Simulation summary

wurtzite GaN (space group P63mc), Re on Ga's site, charge +1, spin 1/2, about Cs symmetry, nucleus: Ga with 4 N at 1.93 to 1.98 Å, 3.25 Å from the atom with the most spin, mean of 2 alike | HSE06 | nuclear quadrupole coupling constant (NQCC) of gallium-69 15.5 MHz | nuclear quadrupole coupling asymmetry η 0.24 | spin density integrated over the atom's Voronoi cell 0.001 electrons
beta-Ga2O3 (space group C2/m), Be on Ga's site next to Mg on Ga's site, charge -1, spin 1/2, on the Ga site with 4 O at a mean 1.84 Å and the Ga site with 6 O at a mean 2.00 Å, about C1 symmetry, nucleus: Ga with 4 O at 1.83 to 1.86 Å, 3.53 Å from the atom with the most spin | DD-PBE0 on HSE06 geometries | nuclear quadrupole coupling constant (NQCC) of gallium-69 -18.3 MHz | spin density integrated over the atom's Voronoi cell -0.001 electrons